SnCSi6 in R3m, #160 by DFT (PBEsol) → E_form 0.27 eV/atom